Simulation summary

Q: What does rVV10 give for S₂Se₄Zr₃ [P3m1]?
A: The electron effective mass is 0.54 m_e.

Task: estimate the HSE06 result for As₄CaPb₂Zn [I4̄] (remark: doubtful: the gap is so narrow that the bands may be inverted).
Answer: electron effective mass 0.03 m_e

Task: estimate the r2SCAN result for ordered CdSiP₀.₅As₁.₅ [C2].
Answer: electron effective mass 0.12 m_e

Task: estimate the PBEsol result for O₃RbTa [Cmmm].
Answer: electron effective mass 0.45 m_e

Task: estimate the r2SCAN+D3(BJ) result for Ba2Sc2Ag2S4TeSe [Amm2].
Answer: electron effective mass 0.99 m_e

Task: estimate the HSE06+D3(BJ) result for ordered CdBr₀.₇₅Cl₁.₂₅ [Pm].
Answer: electron effective mass 0.32 m_e

Task: estimate the PBEsol result for CaSc2O4 [Cmcm].
Answer: electron effective mass 0.85 m_e

Task: estimate the N12 result for Al₂GaN₂P [P2₁] (remark: doubtful).
Answer: electron effective mass 0.43 m_e

Task: estimate the rev-vdW-DF2 result for ordered Sn₀.₅Ge₀.₅S₀.₇₅Te₀.₂₅ [Pm] (remark: doubtful).
Answer: electron effective mass 0.34 m_e

Task: estimate the r2SCAN+D4 result for AsMgO₃ [R3̄].
Answer: electron effective mass 0.69 m_e

Q: What does r2SCAN give for ordered ZnSe₀.₄S₀.₄Te₀.₂ [Imm2]?
A: The electron effective mass is 0.15 m_e.

Q: What does PBEsol give for I₆K₂TlY [R3]?
A: The electron effective mass is 0.79 m_e.

Task: estimate the MN15-L result for InN₄Sc₂Y [P2/m].
Answer: electron effective mass 0.31 m_e

Q: What does HSE06 give for Au4Zr2Se3S3 [Cm] (remark: doubtful)?
A: The electron effective mass is 0.94 m_e.

Q: What does r2SCAN+D3(BJ)-ATM give for ordered LiGaS₀.₅Te₁.₅ [C2]?
A: The electron effective mass is 0.48 m_e.

Task: estimate the LDA result for AlBa₂O₅Sc [Imma].
Answer: electron effective mass 0.57 m_e